Calculated properties

Within optB88-vdW, a 2D sheet of Ga6TeSe2S3 (uniaxially strained by -1.6% along a shortest lattice vector) (remark: doubtful) is found to have an electron affinity of 3.99 eV. Within PBE+D3(BJ), a 2D sheet of InSbSeTe2 (in the unit cell of BiSbSeTe2) (remark: doubtful) is found to have an electron affinity of 4.41 eV.